Computed values

LDA on r²SCAN+rVV10 geometries run on a shorted capacitor of wurtzite Al0.67Sc0.33N (0001) between Pt(111) electrodes, 8 cation planes thick, ordered alloy with zigzag chains of the rarer cation, fcc Pt strained to fit the film, abrupt single-domain model, with 1/3 N added for each outermost cation at its top interface, polarized away from the top interface (remark: not checked against measurements) finished: out-of-plane electric field in the film (negative if it opposes the polarization) = -0.7 MV/cm
PBEsol on r²SCAN+rVV10 geometries run on orthorhombic (Pca2_1) HfO2(001) ferroelectric capacitor with W(110) electrodes at zero bias, ferroelectric thickness 6 cation layers, mismatch strain applied to the bcc W metal, abrupt junctions, one domain, P referred to centrosymmetric cubic fluorite (remark: not checked against measurements; the film is so thin that its interfaces distort its middle) finished: out-of-plane electric field in the film (negative if it opposes the polarization) = 1.9 MV/cm
LDA on r²SCAN+rVV10 geometries run on orthorhombic (Pca2_1) ZrO2(001) ferroelectric capacitor with Zr(0001) electrodes at zero bias, hcp zirconium constrained to the film's in-plane cell, film 8 cationic layers thick, one domain, sharp interfaces, polarization defined against the cubic fluorite parent (remark: not checked against measurements; the electrode is strained by up to 6.2%; an electrode reconstructed) finished: out-of-plane electric field in the film (negative if it opposes the polarization) = 1.2 MV/cm
r²SCAN+rVV10 run on a shorted capacitor of wurtzite Al0.67Sc0.33N (0001) between SrO-ended SrMoO3(001) electrodes, 8 cation planes thick, ordered alloy with zigzag chains of the rarer cation, cubic perovskite SrMoO3 strained to fit the film, abrupt single-domain model (remark: not checked against measurements; an electrode reconstructed; sensitive to spin; carriers spilled into the film in r2SCAN+rVV10, so barriers and fields reflect a pinned band edge, not the interface) finished: out-of-plane electric field in the film (negative if it opposes the polarization) = -16.3 MV/cm
RPBE on r²SCAN+rVV10 geometries run on Mo(110)/w-Al0.67Sc0.33N(0001)/Mo(110) capacitor in short circuit, t = 10 cation layers, ordered zigzag chains of minority cations, bcc Mo strained to film, monodomain, abrupt interfaces (remark: not checked against measurements) finished: out-of-plane electric field in the film (negative if it opposes the polarization) = 1.7 MV/cm
LDA on r²SCAN+rVV10 geometries run on orthorhombic (Pca2_1) Hf0.5Zr0.5O2(001) ferroelectric capacitor with W(110) electrodes at zero bias, film: ordered alloy of 8 cation planes, electrodes: bcc W strained to the film, interfaces: abrupt, single domain, P reference: cubic fluorite, added N at top interface: 1/2 per outermost cation, P direction: away from top interface (remark: not checked against measurements) finished: out-of-plane electric field in the film (negative if it opposes the polarization) = 0.4 MV/cm
LDA on r²SCAN+rVV10 geometries run on orthorhombic (Pca2_1) Hf0.5Zr0.5O2(111) ferroelectric capacitor with Ru(0001) electrodes at zero bias, 6 cation planes thick, ordered alloy, hcp Ru strained to fit the film, abrupt single-domain model, polarization counted from cubic fluorite, with W in place of all the outermost cations and 1 O added for each outermost cation at its top interface, polarized toward the top interface (remark: not checked against measurements; the film became distorted at an interface) finished: out-of-plane electric field in the film (negative if it opposes the polarization) = -2.0 MV/cm
r²SCAN+rVV10 run on Al(110)/w-AlN(0001)/Al(110) capacitor in short circuit, 8-cation-layer film, fcc Al electrodes strained to the film's lattice, monodomain, sharp interfaces (remark: not checked against measurements) finished: out-of-plane electric field in the film (negative if it opposes the polarization) = 0.2 MV/cm
r²SCAN+rVV10 run on tetragonal PbTiO3(001) thin film (space group P4mm) with silver (001) top and bottom electrodes shorted together, 17 cation planes thick, ending in TiO2, fcc Ag strained to fit the film, abrupt single-domain model (remark: not checked against measurements; the electrode is strained by up to 5.0%; carriers spilled into the film in r2SCAN+rVV10, so barriers and fields reflect a pinned band edge, not the interface) finished: out-of-plane electric field in the film (negative if it opposes the polarization) = -3.7 MV/cm
PBEsol on r²SCAN+rVV10 geometries run on a shorted capacitor of polar (Pca21) Hf0.5Zr0.5O2 (001) between N-ended NbN(111) electrodes, 8 cation planes thick, ordered alloy, rock-salt NbN strained to fit the film, abrupt single-domain model, polarization counted from cubic fluorite (remark: not checked against measurements; an electrode reconstructed) finished: out-of-plane electric field in the film (negative if it opposes the polarization) = 7.3 MV/cm
TASK on r²SCAN+rVV10 geometries run on tetragonal KNbO3(001) thin film (space group P4mm) with silver (001) top and bottom electrodes shorted together, 17 cation planes thick, ending in NbO2, fcc Ag strained to fit the film, abrupt single-domain model, polarity named as it started (remark: not checked against measurements; the film lost most of its polarization as it relaxed; sensitive to the k-mesh; carriers spilled into the film in r2SCAN+rVV10, so barriers and fields reflect a pinned band edge, not the interface; rough, as the potential in the film isn't linear) finished: out-of-plane electric field in the film (negative if it opposes the polarization) = 0.2 MV/cm
r²SCAN+rVV10 run on a shorted capacitor of wurtzite AlN (0001) between RhAl(110) electrodes, 8 cation planes thick, CsCl-type RhAl strained to fit the film, abrupt single-domain model (remark: not checked against measurements; the electrode is strained by up to 6.4%; sensitive to the k-mesh) finished: out-of-plane electric field in the film (negative if it opposes the polarization) = -0.8 MV/cm
r²SCAN+rVV10 run on ferroelectric Pca2_1 ZrO2(111) film sandwiched between Mo-terminated MoN(0001) electrodes under short-circuit conditions, film: 6 cation layers, single domain, electrodes: NiAs-type MoN strained to film, interfaces: abrupt, polarization reference: cubic fluorite (remark: not checked against measurements; the film became distorted at an interface) finished: out-of-plane electric field in the film (negative if it opposes the polarization) = -1.4 MV/cm
LDA on r²SCAN+rVV10 geometries run on a shorted capacitor of polar (Pca21) Hf0.5Zr0.5O2 (001) between Rh(001) electrodes, 8 cation planes thick, ordered alloy, fcc Rh strained to fit the film, abrupt single-domain model, polarization counted from cubic fluorite (remark: not checked against measurements; the electrode is strained by up to 6.2%; an electrode reconstructed) finished: out-of-plane electric field in the film (negative if it opposes the polarization) = 2.1 MV/cm
PBEsol on r²SCAN+rVV10 geometries run on orthorhombic (Pca2_1) Hf0.5Zr0.5O2(001) ferroelectric capacitor with Mo(110) electrodes at zero bias, 8 cation planes thick, ordered alloy, bcc Mo strained to fit the film, abrupt single-domain model, polarization counted from cubic fluorite, with Nb in place of all the outermost cations and 1/2 O added for each outermost cation at its top interface, polarized toward the top interface (remark: not checked against measurements) finished: out-of-plane electric field in the film (negative if it opposes the polarization) = -0.1 MV/cm
r²SCAN+rVV10 run on Rh(111)/w-GaN(0001)/Rh(111) capacitor in short circuit, 8-cation-layer film, fcc Rh electrodes strained to the film's lattice, monodomain, sharp interfaces (remark: not checked against measurements) finished: out-of-plane electric field in the film (negative if it opposes the polarization) = 0.9 MV/cm
LDA on r²SCAN+rVV10 geometries run on ferroelectric Pca2_1 ZrO2(001) film sandwiched between Zr-terminated ZrN(111) electrodes under short-circuit conditions, d = 8 cation planes, B1-phase ZrN strained to be commensurate with the film, one domain, abrupt junctions, P referred to the cubic fluorite parent phase (remark: not checked against measurements; the electrode is strained by up to 6.2%; a band edge is near the Fermi level in r2SCAN+rVV10, so carriers may spill into the film) finished: out-of-plane electric field in the film (negative if it opposes the polarization) = -1.4 MV/cm
r²SCAN+rVV10 run on a shorted capacitor of polar (Pca21) ZrO2 (111) between Si-ended NiSi2(111) electrodes, 6 cation planes thick, fluorite-type NiSi2 strained to fit the film, abrupt single-domain model, polarization counted from cubic fluorite (remark: not checked against measurements; the electrode is strained by up to 5.6%) finished: out-of-plane electric field in the film (negative if it opposes the polarization) = 2.7 MV/cm
RPBE on r²SCAN+rVV10 geometries run on tetragonal BaTiO3(001) thin film (space group P4mm) with aluminum (001) top and bottom electrodes shorted together, 16 cation planes thick, ending in TiO2 below and BaO above, fcc Al strained to fit the film, abrupt single-domain model, polarized away from the top interface (remark: not checked against measurements; an electrode reconstructed; carriers spilled into the film in r2SCAN+rVV10, so barriers and fields reflect a pinned band edge, not the interface) finished: out-of-plane electric field in the film (negative if it opposes the polarization) = 0.9 MV/cm
TASK on r²SCAN+rVV10 geometries run on tetragonal PbTiO3(001) thin film (space group P4mm) with platinum (001) top and bottom electrodes shorted together, 13 cation planes thick, ending in TiO2, fcc Pt strained to fit the film, abrupt single-domain model (remark: not checked against measurements; a band edge is near the Fermi level in r2SCAN+rVV10, so carriers may spill into the film) finished: out-of-plane electric field in the film (negative if it opposes the polarization) = -2.4 MV/cm
LDA on r²SCAN+rVV10 geometries run on short-circuited capacitor of tetragonal P4mm BaTiO3(001) with Co-terminated CoAl(001) electrodes, 16 cation planes thick, ending in TiO2 below and BaO above, CsCl-type CoAl strained to fit the film, abrupt single-domain model, polarized away from the top interface (remark: not checked against measurements; sensitive to spin; carriers spilled into the film in r2SCAN+rVV10, so barriers and fields reflect a pinned band edge, not the interface) finished: out-of-plane electric field in the film (negative if it opposes the polarization) = -1.7 MV/cm
RPBE on r²SCAN+rVV10 geometries run on tetragonal (P4mm) BaTiO3(001) sandwiched between SrO-terminated SrRuO3(001) electrodes under short-circuit conditions, TiO2-terminated film of 13 cation planes, cubic perovskite SrRuO3 electrodes coherently strained to the film, sharp interfaces, monodomain (remark: not checked against measurements) finished: out-of-plane electric field in the film (negative if it opposes the polarization) = -2.1 MV/cm
RPBE on r²SCAN+rVV10 geometries run on a shorted capacitor of wurtzite AlN (0001) between Cu(001) electrodes, 8 cation planes thick, fcc Cu strained to fit the film, abrupt single-domain model (remark: not checked against measurements; the electrode is strained by up to 6.4%) finished: out-of-plane electric field in the film (negative if it opposes the polarization) = -4.6 MV/cm
self-consistent HSE06 on r²SCAN+rVV10 geometries run on capacitor stack at 0 V (film: wurtzite Al0.67Sc0.33N (0001), both electrodes: B-terminated ZrB2 (0001)), ZrB2 of AlB2 structure type constrained to the film's in-plane cell, ordered alloy 8 cationic layers thick with minority cations along zigzag chains, one domain, sharp interfaces (remark: not checked against measurements; a hybrid is unreliable in the metal) finished: out-of-plane electric field in the film (negative if it opposes the polarization) = 6.4 MV/cm
RPBE on r²SCAN+rVV10 geometries run on tetragonal BaTiO3(001) thin film (space group P4mm) with platinum (001) top and bottom electrodes shorted together, 13 cation planes thick, ending in TiO2, fcc Pt strained to fit the film, abrupt single-domain model (remark: not checked against measurements; carriers spilled into the film in r2SCAN+rVV10, so barriers and fields reflect a pinned band edge, not the interface) finished: out-of-plane electric field in the film (negative if it opposes the polarization) = -2.0 MV/cm
TASK on r²SCAN+rVV10 geometries run on tetragonal (P4mm) PbTiO3(001) sandwiched between RuO2-terminated SrRuO3(001) electrodes under short-circuit conditions, PbO-terminated film of 21 cation planes, cubic perovskite SrRuO3 electrodes coherently strained to the film, sharp interfaces, monodomain (remark: not checked against measurements; carriers spilled into the film in r2SCAN+rVV10, so barriers and fields reflect a pinned band edge, not the interface) finished: out-of-plane electric field in the film (negative if it opposes the polarization) = -3.9 MV/cm
RPBE on r²SCAN+rVV10 geometries run on polar o-phase (Pca21) Hf0.5Zr0.5O2(001) with CoAl(110) top and bottom contacts shorted together, monodomain ordered-alloy ferroelectric 8 cation layers thick, CsCl-type CoAl constrained to its in-plane lattice, abrupt interfaces, polarization with respect to Fm-3m fluorite (remark: not checked against measurements; the electrode is strained by up to 6.9%; sensitive to spin) finished: out-of-plane electric field in the film (negative if it opposes the polarization) = 4.5 MV/cm
RPBE on r²SCAN+rVV10 geometries run on a shorted capacitor of wurtzite Ga0.67Sc0.33N (0001) between Mo-ended MoN(0001) electrodes, 8 cation planes thick, ordered alloy with zigzag chains of the rarer cation, NiAs-type MoN strained to fit the film, single domain (remark: not checked against measurements; an interface reacted) finished: out-of-plane electric field in the film (negative if it opposes the polarization) = 0.0 MV/cm
r²SCAN+rVV10 run on a shorted capacitor of wurtzite Al0.67Sc0.33N (0001) between Al(111) electrodes, 8 cation planes thick, ordered alloy with zigzag chains of the rarer cation, fcc Al strained to fit the film, abrupt single-domain model, with 1 N removed and 1 O added for each outermost cation at its top interface, polarized toward the top interface (remark: not checked against measurements; an electrode reconstructed; carriers spilled into the film in r2SCAN+rVV10, so barriers and fields reflect a pinned band edge, not the interface) finished: out-of-plane electric field in the film (negative if it opposes the polarization) = -6.7 MV/cm
TASK on r²SCAN+rVV10 geometries run on ferroelectric Pca2_1 HfO2(111) film sandwiched between N-terminated WN(0001) electrodes under short-circuit conditions, film: 6 cation layers, single domain, electrodes: NiAs-type WN strained to film, interfaces: abrupt, polarization reference: cubic fluorite (remark: not checked against measurements; the electrode is strained by up to 5.0%; an electrode reconstructed) finished: out-of-plane electric field in the film (negative if it opposes the polarization) = 6.1 MV/cm
r²SCAN+rVV10 run on shorted capacitor of wurtzite Al0.67Sc0.33N (0001) on Ti-ended TiN(111) and under Al(111), 8 cation planes thick, ordered alloy with zigzag chains of the rarer cation, rock-salt TiN and fcc Al strained to fit the film, abrupt single-domain model, polarized toward the top interface (remark: not checked against measurements; the bottom electrode is strained by up to 5.6%) finished: out-of-plane electric field in the film (negative if it opposes the polarization) = 2.8 MV/cm
LDA on r²SCAN+rVV10 geometries run on a shorted capacitor of tetragonal (P4mm) BaTiO3 (001) between Cr(001) electrodes, 17 cation planes thick, ending in TiO2, bcc Cr strained to fit the film, abrupt single-domain model (remark: not checked against measurements; sensitive to spin; carriers spilled into the film in r2SCAN+rVV10, so barriers and fields reflect a pinned band edge, not the interface) finished: out-of-plane electric field in the film (negative if it opposes the polarization) = -1.8 MV/cm